Calculated properties

crystal; symmetry; system; functional; remark; bulk modulus [GPa]
ordered In0.5Ga0.5Se; No. 156; -; r2SCAN+D3(BJ); -; 29
Hg6S5Se; No. 21; -; PET-OMat-S (machine-learned potential); -; 48
MoV3C4; No. 123; with the lattice vectors of V3CrC4; GFN1-xTB (tight binding); -; 324
ordered Ti2Zn0.5Cd0.5; No. 59; -; DFT-HSE06; -; 102
AlCo2Mn; No. 225; -; HSE12; doubtful; 103
Ta4CrFe3; I4/mmm; I4/mmm order with 50% unlike pairs; MACE-MPA-0 (machine-learned potential); -; 235
Sc4SiSe3; No. 65; -; PET-OMat-S (machine-learned potential); -; 79
NiPt2; No. 63; with the lattice vectors of Ir2Ni; DFT-PBEsol; -; 342
TlCaNaGe; No. 216; -; PET-OMat-S (machine-learned potential); -; 31
Au2MnCa; No. 225; -; DFT-r2SCAN; -; 76
Zn5FeZr; No. 123; -; PET-OMat-S (machine-learned potential); -; 88
GaNi2Mg; No. 131; -; MACE-MPA-0 (machine-learned potential); -; 115
Ga5IrZr; No. 123; -; MACE-MPA-0 (machine-learned potential); -; 118
CoRhMo2; No. 123; -; MACE-MPA-0 (machine-learned potential); -; 261
MgHg3CdTe5; No. 160; -; MACE-MPA-0+D3(BJ) (machine-learned potential); -; 38
WAs2 (tungsten diarsenide); No. 140; -; DFT-PBEsol; -; 175
FeO4; No. 121; -; r2SCAN+D3(BJ); -; 17
Cd5Hg2S7; No. 119; -; DFT-PBEsol; -; 61
GaIr8; No. 139; -; MACE-MPA-0 (machine-learned potential); -; 368
FrAg2CuTe2; C2/m; on the lattice of FrAg2CuSe2; GAM; -; 21
ZnKRbTe; No. 216; -; DFT-PBEsol; -; 15
Ga7P3As4; No. 160; -; MACE-MPA-0 (machine-learned potential); -; 73
Fe6CGe2; No. 189; -; DFT-r2SCAN; -; 190
InAl4PSb4; I-4; at 1 GPa; DFT-PBEsol; -; 61
ZnIr2Co; No. 99; -; DFT-r2SCAN; doubtful; 218
CuMo4GeC2; No. 187; -; MACE-MPA-0 (machine-learned potential); -; 161
In4B2N4AsP; No. 8; -; PET-OMat-S (machine-learned potential); -; 114
PbMg2Zn2SeTe4; Cm; -; PET-OMat-S+D3(BJ) (machine-learned potential); -; 40
Au3AgPd2Cr2; No. 69; -; DFT-PBEsol; -; 163
Zr2LaAg3; No. 123; -; SevenNet-l3i5 (machine-learned potential); -; 77
Al8Ag2Ni2W3Ru; No. 69; -; MACE-MPA-0 (machine-learned potential); -; 165
SnRh4Sc2Ge; No. 129; -; DFT-PBEsol; -; 182